First-principles data

We ran DFT-PBEsol on a defect pair of a substitutional nitrogen impurity at the sulfur site and a sulfur monovacancy in zinc-blende ZnS (space group F-43m) (in the lowest form on its migration path) (remark: not checked against measurements) and found that its lowest of the three principal elastic dipole components, charge +1, Fermi level pinned to the VBM (positive = lattice dilation) is -1.3 eV, its intermediate principal value of the elastic dipole tensor (positive = expansive) for charge state +1, Fermi level at the VBM is -1.3 eV and its P<sub>1</sub> in the +1 charge state for E<sub>F</sub> = E<sub>v</sub> (elastic dipole principal values ordered P<sub>1</sub> ≥ P<sub>2</sub> ≥ P<sub>3</sub>, positive for dilatation of the crystal) is 0.9 eV.

When vacancy-assisted diffusion of substitutional gallium on nitrogen sites in TiAlN<sub>2</sub> (space group I4<sub>1</sub>/amd) (an ordered alloy) is calculated with RPBE on r²SCAN geometries (remark: not checked against measurements; activation energies built on it missed their lab check), the E<sub>m</sub> (3D) is 3.37 eV and the highest saddle-point energy for solute jumps, relative to the most stable solute–vacancy pair is 0.84 eV.

We ran DD-RSH-CAM on a substitutional hafnium impurity at the zinc site in MgZnSe<sub>2</sub> (space group P-4m2) (an ordered alloy) (remark: spin-orbit coupling matters here, and is left out; less sure for a partly filled d or f shell) and found that its (2+/+) CTL above the VBM is 2.36 eV and its (2+/+) CTL below the CBM is 1.40 eV.

We ran r²SCAN with a full core hole on an O atom (neighbours In at 2.12 Å (which has 6 O), In at 2.18 Å (6 O), Zn at 2.20 Å (5 O), In at 2.28 Å (5 O)) in amorphous In-Zn mixed oxide with a molar In-to-Zn ratio of 1:2 (defect-free, quenched sample 6, 1 eV broadening, energy scale calibrated to ZnO's measured peak) (remark: such values missed their lab check; a learned potential made the glass) and found that its oxygen K-edge XAS onset (0.25 Mb cross-section threshold) is 531.22 eV, its center of gravity of the O K-edge absorption from 528 to 548 eV is 538.39 eV, its O K-edge XAS peak position (1st of 4 peaks) is 532.7 eV, its O K-edge NEXAFS peak energy (2nd peak out of 4) is 536.0 eV, its energy of the 3rd of 4 peaks in the O K-edge XAS spectrum is 540.6 eV and its position of the 4th of 4 absorption peaks at the O K edge is 545.9 eV.

We ran G0W0@ωB97X-D3(BJ)//ωB97X-D3(BJ) on gaseous CFCl2I (name: dichlorofluoroiodomethane) and found that its negative of the energy of occupied level 7 relative to vacuum, counted from the highest, degenerate levels grouped is 17.6 eV and its negative of the energy of occupied level 8 relative to vacuum, counted from the highest, degenerate levels grouped is 18.1 eV.

We ran HSE06 on r²SCAN geometries on an In atom (bonded to 5 O; 3.58 Å from the defect) at interstitial H (charge +1; as a hydroxyl; nearest metals Ga at 2.5 Å, In at 2.7 Å, In at 2.7 Å, Ga at 2.8 Å and In at 3.1 Å) in amorphous In-Ga mixed oxide with a molar In-to-Ga ratio of 1:1 (remark: such values missed their lab check, which had only other elements; a learned potential made the glass) and found that its ¹¹⁵In NQCC (C_Q) is 327 MHz.

When EtSH adsorbed on bare amorphous HfO2 (coverage 0.84 per nm², intact) is calculated with r²SCAN+rVV10 (remark: one small patch, and a learned potential made the glass; at best metastable, as a reacted form is lower in r2SCAN+rVV10), the shortest S(adsorbate)-Hf(surface) bond length is 2.67 Å, the closest H···O hydrogen-bonding contact, adsorbate S-H as donor is 1.79 Å and the largest adsorption-induced change in S-H bond length is 0.049 Å.

When cubic BN (F-43m) doped with C on 3.12% of the N sites (2.7×10²¹ cm⁻³) (periodic array of neutral dopants, at the undoped r2SCAN lattice, site symmetry -43m, no spin-orbit coupling) is calculated with HSE06 on r²SCAN geometries (remark: not checked against measurements; another form is close in energy, and other methods may prefer it), the E<sub>VBM</sub> − E<sub>F</sub> is 0.275 eV and the ε<sub>c</sub> − ε<sub>F</sub> is 5.718 eV.